Relaxed structures from a DFT study of interstitial C near the interface of SiO2 on the polar faces of 4H-SiC (model 3)

They can include metastable forms and reference structures, such as a clean host or a free molecule. Learned potentials proposed many of the starting structures, and made any amorphous part.

A periodic cell (C92H8O62Si119, charge +2), relaxed in r2SCAN:
281
Lattice="11.0972 0 0 -0.4268 11.089 0 -0.2774 0.1456 26.3739" pbc="T T T"
C 4.132 4.506 0.593
C 3.264 7.495 0.596
C 0.025 0.052 0.731
C 8.02 0.784 0.661
C 5.025 1.529 0.681
C 1.958 2.176 0.719
C 10.126 3.01 0.714
C 7.137 3.761 0.681
C 1.155 5.22 0.728
C 6.307 6.709 0.748
C 5.5 9.642 0.668
C 9.295 5.97 0.785
C 0.327 8.175 0.774
C 8.498 8.976 0.8
C 2.408 10.421 0.815
Si 3.717 2.763 1.215
Si 9.755 1.265 1.261
Si 6.732 2.028 1.301
Si 0.715 3.504 1.323
Si 8.846 4.245 1.314
Si 5.852 4.983 1.298
Si 2.864 5.743 1.257
Si 8.021 7.204 1.335
Si 5.006 7.942 1.296
Si 4.186 10.889 1.269
Si -0.11 6.458 1.355
Si 2.014 8.661 1.372
Si 10.214 9.444 1.39
Si 7.164 10.183 1.357
Si 1.603 0.545 1.609
C 3.719 2.763 3.146
C 9.726 1.276 3.186
C 6.723 2.02 3.189
C 0.748 3.498 3.212
C 8.856 4.237 3.206
C 5.859 4.982 3.186
C 2.884 5.732 3.167
C -0.096 6.461 3.238
C 8.014 7.216 3.219
C 5.008 7.942 3.19
C 7.162 10.161 3.228
C 4.165 10.89 3.184
C 2.036 8.673 3.251
C 10.172 9.427 3.267
C 1.61 0.545 3.395
Si 6.296 0.299 3.838
Si 8.434 2.511 3.827
Si 5.434 3.259 3.808
Si 2.458 4.005 3.817
Si 7.574 5.477 3.83
Si 4.583 6.218 3.824
Si 6.719 8.433 3.841
Si 3.342 1.052 3.871
Si 0.304 1.796 3.896
Si 10.562 4.74 3.85
Si 1.609 6.947 3.862
Si 9.721 7.698 3.868
Si 3.741 9.173 3.851
Si 0.76 9.889 3.937
Si 8.872 10.654 3.862
C 6.301 0.294 5.73
C 8.437 2.513 5.724
C 5.443 3.257 5.707
C 2.465 4.002 5.721
C 10.576 4.741 5.741
C 7.579 5.476 5.723
C 4.589 6.218 5.72
C 6.723 8.428 5.733
C 3.742 9.176 5.746
C 3.331 1.047 5.759
C 0.322 1.79 5.774
C 1.615 6.954 5.752
C 9.721 7.697 5.757
C 0.762 9.904 5.807
C 8.87 10.648 5.753
Si 6.725 2.021 6.342
Si 8.867 4.243 6.348
Si 5.869 4.984 6.343
Si 1.615 0.555 6.398
Si 9.715 1.285 6.375
Si 3.745 2.773 6.363
Si 0.762 3.515 6.377
Si 2.893 5.722 6.368
Si -0.09 6.467 6.38
Si 8.011 7.201 6.361
Si 5.017 7.937 6.365
Si 2.046 8.672 6.403
Si 10.147 9.416 6.405
Si 7.158 10.149 6.364
Si 4.174 10.895 6.377
C 9.719 1.284 8.248
C 6.721 2.022 8.224
C 3.737 2.776 8.244
C 8.874 4.252 8.227
C 5.865 4.988 8.228
C 8.016 7.205 8.242
C 7.158 10.144 8.249
C 1.61 0.559 8.29
C 0.766 3.518 8.263
C 2.887 5.729 8.258
C -0.086 6.48 8.267
C 5.012 7.937 8.253
C 2.04 8.681 8.29
C 10.148 9.423 8.293
C 4.165 10.896 8.259
Si 7.161 3.754 8.832
Si 10.995 0.06 8.924
Si 8.012 0.784 8.858
Si 5.008 1.536 8.874
Si 2.047 2.286 8.916
Si 10.152 3.006 8.868
Si 4.157 4.49 8.888
Si 1.187 5.243 8.907
Si 9.307 5.981 8.873
Si 6.312 6.714 8.864
Si 3.312 7.442 8.921
Si 0.338 8.199 8.942
Si 8.448 8.918 8.913
Si 5.448 9.659 8.885
Si 2.464 10.405 8.919
C 8.004 0.777 10.726
C 10.152 3.001 10.742
C 7.164 3.759 10.693
C 6.32 6.721 10.739
C -0.11 0.073 10.828
C 4.995 1.539 10.76
C 2.048 2.299 10.82
C 4.146 4.497 10.78
C 1.178 5.252 10.8
C 9.326 5.989 10.753
C 3.301 7.443 10.828
C 8.457 8.911 10.819
C 5.444 9.656 10.769
C 2.46 10.415 10.813
C 0.345 8.219 10.858
Si 6.722 2.03 11.291
Si 8.88 4.257 11.307
Si 5.875 4.994 11.308
Si 1.606 0.573 11.438
Si 9.667 1.304 11.419
Si 0.74 3.531 11.408
Si 8.027 7.165 11.425
Si 5.022 7.927 11.397
Si 7.155 10.147 11.386
Si 4.174 10.898 11.411
Si 3.76 2.789 11.479
Si 2.868 5.717 11.476
Si -0.082 6.491 11.463
Si 2.055 8.71 11.506
Si 10.149 9.445 11.502
C 6.722 2.005 13.101
C 8.913 4.264 13.126
C 5.862 4.994 13.121
C 1.607 0.607 13.313
C 9.621 1.314 13.332
C 0.713 3.541 13.281
C 8.043 7.112 13.334
C 5.036 7.886 13.268
C 7.151 10.119 13.255
C 4.201 10.89 13.3
C 2.86 5.698 13.424
C -0.054 6.506 13.379
C 2.092 8.743 13.448
C 10.157 9.469 13.443
C 3.794 2.791 13.464
Si 6.337 0.341 13.793
Si 0.24 1.822 13.831
Si 6.758 8.355 13.823
Si 3.357 1.029 13.936
Si 8.288 2.67 13.864
Si 5.653 3.313 13.904
Si 10.515 4.785 13.886
Si 7.542 5.28 13.881
Si 4.628 6.143 13.86
Si 2.388 3.946 14.041
Si 9.717 7.7 14.005
Si 3.878 9.165 14.01
Si 0.787 10.012 14.049
Si 8.795 10.676 13.977
Si 1.652 7.021 14.057
C 7.173 3.748 15.113
O 6.487 0.549 15.407
O 0.074 1.93 15.437
O 6.771 8.216 15.434
O 10.197 4.875 15.51
O 4.787 5.878 15.462
H 9.698 7.682 15.487
O 3.379 0.81 15.559
O 4.298 9.104 15.638
O 8.524 10.71 15.61
O 2.033 3.711 15.673
O 1.767 7.237 15.696
O 0.897 10.292 15.69
H 7.181 3.741 16.198
Si 7.18 11.096 16.447
Si 0.981 2.73 16.506
Si 5.653 8.689 16.507
Si 2.265 0.219 16.573
Si 10.488 4.932 17.099
Si 4.717 5.999 17.062
O 6.455 9.89 17.249
O 1.667 1.537 17.322
Si 1.84 6.821 17.266
O 7.949 1.181 17.484
O -0.032 3.48 17.509
O 0.569 5.916 17.506
O 5.426 7.397 17.458
O 3.191 6.008 17.554
O 5.419 4.734 17.753
O 2.409 10.544 17.852
O 9.286 5.49 18.029
O 1.736 7.895 18.49
O 4.466 9.342 18.673
Si 7.605 1.63 18.974
O 6.984 3.119 19.018
Si 5.65 4.013 19.174
Si 9.583 6.185 19.484
O 10.404 7.599 19.488
Si 2.277 10.612 19.45
O 4.399 3.067 19.578
O 6.558 0.608 19.71
C 3.922 9.544 19.721
O 8.987 1.633 19.816
Si 0.781 8.197 19.78
O 0.944 9.824 19.944
O 2.86 0.971 20.142
O 8.135 6.502 20.097
O 5.859 5.137 20.318
O 10.439 5.097 20.353
Si 3.784 2.162 20.772
O 5.937 7.745 20.781
Si 6.749 6.353 20.885
O 1.277 7.624 21.224
Si 4.858 8.833 21.235
Si 6.275 0.588 21.318
Si 9.029 1.706 21.422
O 4.961 1.458 21.633
O 2.964 3.086 21.789
Si 10.38 4.467 21.841
O 5.588 10.15 21.829
O 9.394 3.192 21.898
O 10.091 0.648 22.012
O 7.566 1.266 22.01
O 2.743 5.722 22.143
O 3.707 8.174 22.122
O 7.085 6.06 22.44
Si 2.373 7.281 22.36
O 0.705 4.083 22.479
Si 2.299 4.255 22.663
O 9.722 5.593 22.781
O 8.706 9.617 23.254
Si 9.467 11.038 23.445
Si 8.311 5.891 23.465
O 1.936 7.611 23.921
O -0.154 10.998 24.112
O 2.75 4.177 24.233
O 8.594 7.238 24.289
Si 8.015 8.709 24.403
O 9.004 0.829 24.464
O 6.404 8.598 24.494
O 5.363 4.275 24.595
O 7.964 4.783 24.568
O 7.042 2.396 24.671
O 3.915 9.134 24.696
O 5.943 11.082 24.657
O 4.046 6.446 24.751
Si 3.953 4.86 25.102
Si 3.128 7.753 25.069
Si 7.564 0.979 25.182
Si 6.799 3.873 25.203
Si 5.359 9.664 25.184
Si 0.797 0.385 25.548
O 1.369 1.958 25.695
O 8.51 9.405 25.773
O 1.745 10.569 25.781
H 4.762 1.655 25.956
H 9.878 3.186 25.99
H 0.826 5.36 26.002
H 6.046 6.855 26.026
H 0.051 8.331 26.049
H 9.053 6.131 26.071

A periodic cell (C92H8O62Si119, charge +2), relaxed in r2SCAN:
281
Lattice="11.0972 0 0 -0.4268 11.089 0 -0.2774 0.1456 26.3739" pbc="T T T"
C 4.109 4.5 0.594
C 3.265 7.49 0.58
C 0.025 0.052 0.729
C 8.017 0.79 0.653
C 5.017 1.529 0.681
C 1.952 2.175 0.724
C 10.12 3.011 0.708
C 7.119 3.763 0.657
C 1.147 5.22 0.727
C 6.3 6.71 0.74
C 5.497 9.649 0.66
C 9.288 5.966 0.772
C 0.323 8.173 0.771
C 8.499 8.985 0.798
C 2.406 10.419 0.814
Si 3.708 2.76 1.223
Si 9.753 1.265 1.258
Si 6.725 2.032 1.294
Si 0.709 3.504 1.323
Si 8.833 4.244 1.3
Si 5.837 4.985 1.287
Si 2.856 5.744 1.257
Si 8.016 7.205 1.322
Si 5.002 7.945 1.286
Si 4.182 10.889 1.269
Si -0.118 6.457 1.351
Si 2.014 8.656 1.362
Si 10.214 9.445 1.391
Si 7.16 10.187 1.353
Si 1.6 0.543 1.611
C 9.724 1.275 3.183
C 6.721 2.021 3.184
C 3.716 2.76 3.15
C 0.744 3.496 3.212
C 8.849 4.235 3.197
C 5.853 4.981 3.179
C 2.879 5.732 3.167
C -0.101 6.459 3.235
C 8.011 7.216 3.211
C 5.005 7.942 3.184
C 2.034 8.67 3.246
C 7.16 10.162 3.225
C 4.163 10.889 3.184
C 10.172 9.425 3.267
C 1.608 0.543 3.396
Si 6.294 0.299 3.836
Si 8.431 2.51 3.824
Si 5.431 3.258 3.807
Si 2.454 4.004 3.818
Si 10.556 4.738 3.847
Si 7.569 5.476 3.823
Si 4.579 6.217 3.82
Si 6.717 8.432 3.836
Si 3.739 9.17 3.849
Si 3.34 1.049 3.874
Si 0.302 1.794 3.896
Si 1.605 6.945 3.861
Si 9.718 7.696 3.866
Si 0.76 9.886 3.937
Si 8.871 10.653 3.861
C 6.301 0.292 5.73
C 8.437 2.51 5.722
C 5.442 3.255 5.707
C 2.463 3.999 5.723
C 10.574 4.738 5.74
C 7.578 5.474 5.72
C 4.588 6.215 5.718
C 6.723 8.425 5.731
C 3.741 9.172 5.745
C 3.33 1.044 5.761
C 0.322 1.786 5.775
C 1.613 6.95 5.752
C 9.72 7.693 5.757
C 0.762 9.9 5.808
C 8.87 10.645 5.753
Si 6.726 2.019 6.342
Si 8.866 4.24 6.348
Si 5.868 4.981 6.343
Si 1.615 0.551 6.4
Si 9.715 1.282 6.376
Si 3.744 2.771 6.364
Si 0.761 3.512 6.379
Si 2.892 5.718 6.37
Si -0.091 6.462 6.382
Si 8.01 7.197 6.361
Si 5.017 7.933 6.365
Si 2.046 8.667 6.405
Si 10.147 9.412 6.407
Si 7.158 10.146 6.364
Si 4.174 10.891 6.377
C 6.724 2.018 8.225
C 3.738 2.772 8.246
C 8.876 4.247 8.23
C 5.866 4.984 8.23
C 8.018 7.2 8.244
C 1.611 0.554 8.293
C 9.721 1.279 8.251
C 0.767 3.513 8.268
C 2.888 5.724 8.261
C -0.084 6.473 8.271
C 5.014 7.932 8.254
C 2.042 8.674 8.293
C 10.151 9.418 8.296
C 7.161 10.138 8.251
C 4.168 10.891 8.259
Si 7.163 3.751 8.835
Si 10.998 0.055 8.929
Si 8.015 0.779 8.86
Si 5.01 1.533 8.873
Si 2.049 2.28 8.921
Si 10.155 3.002 8.873
Si 4.16 4.485 8.891
Si 1.19 5.237 8.914
Si 9.308 5.977 8.879
Si 6.315 6.709 8.869
Si 3.315 7.435 8.925
Si 0.34 8.193 8.945
Si 8.451 8.912 8.918
Si 5.451 9.653 8.885
Si 2.466 10.399 8.92
C 8.009 0.77 10.729
C 10.157 2.994 10.749
C 7.167 3.756 10.697
C 6.324 6.715 10.746
C -0.105 0.065 10.836
C 5 1.535 10.757
C 2.052 2.289 10.827
C 4.151 4.49 10.785
C 1.185 5.243 10.812
C 9.328 5.983 10.762
C 3.307 7.433 10.835
C 8.464 8.904 10.827
C 5.449 9.649 10.768
C 2.463 10.407 10.813
C 0.349 8.209 10.862
Si 6.727 2.026 11.289
Si 8.885 4.25 11.314
Si 5.878 4.989 11.317
Si 1.613 0.562 11.448
Si 9.673 1.297 11.426
Si 0.745 3.52 11.42
Si 8.03 7.16 11.437
Si 5.028 7.921 11.402
Si 7.16 10.139 11.387
Si 4.177 10.894 11.403
Si 3.765 2.781 11.482
Si 2.877 5.706 11.49
Si -0.078 6.482 11.471
Si 2.06 8.7 11.506
Si 10.158 9.437 11.512
C 6.728 2.003 13.097
C 8.919 4.257 13.134
C 5.865 4.991 13.133
C 1.618 0.593 13.327
C 9.627 1.304 13.342
C 0.72 3.524 13.296
C 5.042 7.885 13.274
C 7.157 10.111 13.257
C 4.206 10.889 13.285
C -0.049 6.493 13.386
C 8.044 7.109 13.357
C 2.1 8.729 13.444
C 3.802 2.783 13.465
C 2.875 5.683 13.451
C 10.173 9.459 13.46
Si 6.341 0.337 13.777
Si 0.249 1.802 13.848
Si 6.758 8.354 13.845
Si 3.369 1.023 13.942
Si 8.294 2.662 13.867
Si 5.657 3.306 13.904
Si 10.524 4.768 13.897
Si 7.547 5.272 13.889
Si 4.643 6.146 13.885
Si 9.727 7.69 14.02
Si 3.878 9.171 13.989
Si 8.805 10.661 13.975
Si 2.395 3.922 14.062
Si 1.659 7.007 14.059
Si 0.814 9.998 14.074
C 7.175 3.739 15.116
O 6.49 0.55 15.392
O 0.089 1.873 15.457
O 10.212 4.839 15.522
O 4.864 5.951 15.497
H 9.711 7.667 15.501
O 6.747 8.241 15.467
O 3.422 0.817 15.562
O 4.285 9.167 15.617
O 8.523 10.665 15.609
O 2.047 3.645 15.691
O 1.764 7.215 15.694
O 0.991 10.248 15.717
H 7.18 3.745 16.201
Si 7.19 11.114 16.422
Si 1.006 2.652 16.533
Si 5.616 8.756 16.505
Si 2.377 0.158 16.614
Si 10.509 4.888 17.111
Si 4.718 6.075 17.096
O 1.7 1.453 17.347
Si 1.85 6.78 17.257
O 6.428 9.947 17.274
O 8.048 1.274 17.358
O -0.02 3.424 17.518
O 0.594 5.862 17.516
O 3.184 5.929 17.517
O 5.263 7.551 17.523
O 5.486 4.868 17.831
O 2.642 10.489 17.844
O 9.307 5.485 18.023
O 1.784 7.864 18.454
O 5.402 0.541 18.706
Si 7.747 1.793 18.832
O 7.086 3.249 19.006
Si 5.716 4.118 19.237
O 10.461 7.637 19.439
C 6.289 0.733 19.491
Si 9.588 6.256 19.451
Si 2.513 10.529 19.458
O 4.51 3.133 19.688
Si 0.851 8.229 19.742
O 9.041 1.6 19.761
O 1.081 9.842 19.864
O 8.13 6.665 20
O 3.74 9.596 20.007
O 2.999 0.94 20.1
O 10.372 5.15 20.365
O 5.951 5.213 20.392
O 5.828 7.871 20.511
Si 3.787 2.175 20.797
Si 6.74 6.566 20.802
Si 4.697 8.875 21.087
O 1.289 7.648 21.204
Si 6.162 0.535 21.423
Si 9.022 1.679 21.377
O 4.94 1.518 21.76
O 2.865 3.055 21.766
O 9.312 3.184 21.828
Si 10.294 4.47 21.828
O 5.51 10.088 21.847
O 7.555 1.185 21.9
O 10.096 0.657 21.993
O 2.663 5.678 22.112
O 3.77 8.042 22.091
Si 2.38 7.256 22.327
O 7.085 6.439 22.382
O 0.61 4.062 22.475
Si 2.208 4.229 22.652
O 9.607 5.555 22.784
O 8.724 9.632 23.243
Si 8.227 6.014 23.434
Si 9.485 11.05 23.432
O 1.959 7.595 23.895
O -0.139 11.02 24.099
O 2.652 4.175 24.228
O 8.662 7.28 24.324
O 9.01 0.831 24.443
Si 8.047 8.741 24.413
O 7.717 4.931 24.491
O 6.44 8.62 24.518
O 7.131 2.433 24.639
O 5.238 4.104 24.598
O 5.94 11.108 24.644
O 4.048 6.396 24.742
O 3.941 9.108 24.677
Si 3.148 7.727 25.042
Si 3.884 4.814 25.094
Si 7.576 0.995 25.173
Si 6.726 3.875 25.175
Si 5.368 9.675 25.174
Si 0.802 0.388 25.547
O 1.37 1.96 25.699
O 8.53 9.451 25.779
O 1.748 10.571 25.778
H 4.745 1.658 25.956
H 9.878 3.181 25.983
H 0.82 5.36 26.002
H 6.039 6.854 26.018
H 0.045 8.328 26.046
H 9.048 6.129 26.058

A periodic cell (C92H8O62Si119), relaxed in r2SCAN:
281
Lattice="11.0972 0 0 -0.4268 11.089 0 -0.2774 0.1456 26.3739" pbc="T T T"
C 4.13 4.502 0.599
C 3.262 7.49 0.599
C 0.026 0.054 0.738
C 8.021 0.785 0.668
C 5.024 1.527 0.69
C 1.952 2.187 0.737
C 10.124 3.013 0.722
C 7.136 3.761 0.689
C 1.151 5.223 0.736
C 5.499 9.641 0.674
C 9.294 5.971 0.792
C 6.307 6.709 0.756
C 0.326 8.176 0.784
C 8.499 8.977 0.812
C 2.405 10.413 0.83
Si 3.711 2.755 1.221
Si 9.762 1.265 1.266
Si 6.731 2.025 1.31
Si 0.721 3.499 1.325
Si 8.849 4.245 1.322
Si 5.851 4.982 1.306
Si 2.862 5.74 1.261
Si 8.023 7.204 1.344
Si 5.005 7.94 1.301
Si 4.18 10.886 1.273
Si -0.108 6.459 1.362
Si 2.018 8.663 1.375
Si 10.219 9.447 1.396
Si 7.166 10.181 1.363
Si 1.616 0.548 1.608
C 9.723 1.278 3.191
C 6.722 2.022 3.195
C 3.718 2.764 3.153
C 0.743 3.501 3.219
C 8.853 4.24 3.213
C 5.856 4.983 3.192
C 2.881 5.732 3.171
C -0.1 6.463 3.244
C 8.011 7.218 3.226
C 5.005 7.942 3.195
C 7.16 10.164 3.233
C 4.163 10.89 3.189
C 2.033 8.67 3.257
C 10.17 9.428 3.273
C 1.609 0.547 3.398
Si 6.295 0.299 3.842
Si 8.435 2.511 3.831
Si 5.432 3.258 3.813
Si 2.455 4.003 3.82
Si 7.574 5.477 3.834
Si 4.58 6.217 3.828
Si 6.719 8.434 3.845
Si 3.339 1.051 3.875
Si 0.306 1.796 3.897
Si 10.563 4.739 3.854
Si 1.607 6.947 3.865
Si 9.722 7.699 3.872
Si 3.738 9.172 3.856
Si 0.761 9.89 3.938
Si 8.874 10.655 3.865
C 6.297 0.298 5.734
C 8.433 2.515 5.728
C 5.439 3.26 5.713
C 2.461 4.004 5.724
C 10.571 4.744 5.747
C 7.575 5.479 5.728
C 4.585 6.221 5.724
C 6.719 8.432 5.737
C 3.327 1.05 5.763
C 0.318 1.792 5.776
C 1.61 6.955 5.757
C 9.717 7.699 5.761
C 3.738 9.178 5.75
C 0.758 9.906 5.809
C 8.866 10.651 5.756
Si 6.72 2.026 6.345
Si 5.864 4.988 6.345
Si 1.609 0.558 6.398
Si 9.71 1.289 6.376
Si 3.74 2.778 6.364
Si 0.756 3.518 6.377
Si 8.862 4.247 6.351
Si 2.886 5.725 6.37
Si -0.097 6.47 6.381
Si 8.005 7.204 6.362
Si 5.012 7.941 6.368
Si 2.039 8.675 6.404
Si 10.141 9.419 6.405
Si 7.153 10.153 6.365
Si 4.169 10.899 6.38
C 9.715 1.286 8.25
C 6.718 2.025 8.227
C 3.734 2.778 8.246
C 8.87 4.254 8.23
C 5.862 4.991 8.231
C 8.012 7.208 8.244
C 1.607 0.56 8.291
C 0.762 3.52 8.264
C 2.883 5.731 8.261
C -0.09 6.482 8.269
C 5.009 7.94 8.255
C 2.036 8.683 8.293
C 10.145 9.425 8.294
C 7.154 10.147 8.252
C 4.162 10.898 8.262
Si 7.155 3.758 8.832
Si 10.989 0.065 8.921
Si 8.006 0.789 8.857
Si 5.003 1.542 8.874
Si 2.041 2.291 8.913
Si 10.146 3.011 8.866
Si 4.152 4.495 8.886
Si 1.18 5.247 8.904
Si 9.3 5.986 8.873
Si 6.306 6.719 8.865
Si 3.306 7.447 8.92
Si 0.332 8.203 8.939
Si 8.441 8.922 8.911
Si 5.443 9.664 8.885
Si 2.459 10.409 8.918
C 8 0.78 10.727
C 10.148 3.005 10.742
C 7.16 3.761 10.695
C 6.315 6.723 10.742
C -0.114 0.075 10.827
C 4.993 1.541 10.762
C 2.044 2.301 10.819
C 4.143 4.498 10.78
C 1.174 5.255 10.8
C 9.319 5.992 10.755
C 3.298 7.446 10.829
C 8.453 8.914 10.82
C 5.441 9.659 10.771
C 2.458 10.417 10.815
C 0.341 8.221 10.858
Si 6.721 2.029 11.288
Si 8.88 4.256 11.303
Si 5.874 4.993 11.303
Si 1.605 0.573 11.431
Si 9.667 1.305 11.41
Si 0.738 3.531 11.4
Si 8.025 7.167 11.423
Si 5.021 7.928 11.396
Si 7.155 10.149 11.382
Si 4.173 10.897 11.409
Si 3.758 2.788 11.472
Si 2.866 5.717 11.468
Si -0.085 6.492 11.456
Si 2.054 8.71 11.501
Si 10.147 9.446 11.494
C 6.716 2.009 13.1
C 8.907 4.27 13.125
C 5.857 4.997 13.118
C 1.603 0.611 13.309
C 9.617 1.319 13.327
C 0.709 3.545 13.277
C 8.033 7.121 13.34
C 5.03 7.891 13.271
C 7.146 10.126 13.254
C 4.197 10.893 13.304
C 2.855 5.702 13.419
C -0.06 6.51 13.375
C 2.087 8.746 13.449
C 10.152 9.473 13.439
C 3.788 2.795 13.462
Si 6.335 0.344 13.789
Si 0.237 1.823 13.82
Si 6.75 8.363 13.83
Si 3.353 1.032 13.93
Si 8.288 2.67 13.854
Si 5.65 3.316 13.896
Si 10.512 4.787 13.875
Si 7.538 5.284 13.873
Si 4.624 6.144 13.851
Si 2.385 3.948 14.03
Si 1.647 7.021 14.047
Si 9.713 7.704 13.998
Si 3.875 9.166 14.014
Si 0.783 10.015 14.04
Si 8.794 10.68 13.966
C 7.172 3.748 15.107
O 6.486 0.55 15.407
O 0.068 1.933 15.429
O 6.751 8.247 15.441
O 10.201 4.882 15.506
O 4.776 5.862 15.453
H 9.7 7.688 15.48
O 3.371 0.816 15.555
O 4.284 9.105 15.649
O 8.53 10.719 15.603
O 2.027 3.716 15.668
O 1.761 7.229 15.691
O 0.887 10.298 15.683
H 7.18 3.74 16.192
Si 7.185 11.098 16.44
Si 0.977 2.73 16.494
Si 5.635 8.704 16.537
Si 2.26 0.218 16.57
Si 10.495 4.932 17.092
Si 4.725 5.99 17.05
O 1.662 1.541 17.314
Si 1.847 6.819 17.259
O 6.472 9.899 17.257
O 5.461 7.367 17.443
O 7.958 1.186 17.479
O -0.038 3.475 17.502
O 0.585 5.9 17.51
O 3.202 6.015 17.552
O 5.412 4.715 17.745
O 2.396 10.541 17.841
O 9.299 5.493 18.03
O 1.732 7.891 18.478
O 4.489 9.309 18.618
Si 7.611 1.628 18.97
O 6.992 3.118 19.015
Si 5.653 4.008 19.169
Si 2.328 10.578 19.447
Si 9.6 6.182 19.488
O 10.418 7.595 19.5
O 4.407 3.062 19.581
O 6.566 0.609 19.706
C 3.943 9.529 19.688
O 8.992 1.633 19.816
Si 0.799 8.204 19.78
O 0.956 9.824 19.938
O 2.859 0.966 20.125
O 8.153 6.488 20.105
O 5.868 5.138 20.305
O 10.453 5.09 20.355
Si 3.781 2.143 20.762
O 5.962 7.746 20.775
Si 6.756 6.353 20.881
O 1.304 7.616 21.216
Si 4.858 8.842 21.182
Si 6.277 0.572 21.313
Si 9.028 1.701 21.422
O 4.96 1.444 21.626
O 2.969 3.076 21.784
Si 10.39 4.462 21.845
O 5.61 10.139 21.826
O 9.407 3.185 21.898
O 10.084 0.639 22.015
O 7.562 1.274 22.002
O 2.76 5.714 22.138
O 3.744 8.159 22.12
O 7.089 6.039 22.434
Si 2.406 7.282 22.353
O 0.717 4.084 22.481
Si 2.314 4.249 22.662
O 9.724 5.584 22.783
O 8.71 9.615 23.262
Si 8.31 5.882 23.465
Si 9.467 11.039 23.456
O 1.95 7.607 23.91
O -0.157 11.008 24.118
O 2.763 4.171 24.23
O 8.59 7.234 24.279
Si 8.015 8.707 24.411
O 8.994 0.832 24.46
O 6.406 8.596 24.504
O 5.368 4.28 24.601
O 7.966 4.775 24.568
O 7.037 2.395 24.677
O 3.919 9.13 24.699
O 5.943 11.079 24.662
O 4.046 6.442 24.755
Si 3.955 4.858 25.113
Si 3.129 7.752 25.075
Si 7.56 0.978 25.194
Si 6.799 3.872 25.217
Si 5.359 9.662 25.195
Si 0.807 0.391 25.558
O 1.352 1.965 25.691
O 8.514 9.4 25.777
O 1.731 10.546 25.78
H 4.76 1.654 25.965
H 9.876 3.189 25.997
H 0.821 5.365 26.01
H 6.046 6.854 26.034
H 9.052 6.131 26.078
H 0.053 8.333 26.06
